DFT results

AlCsS₂ (Fddd, no. 70)
functional: DFT-PBE
E_form: -1.35 eV/atom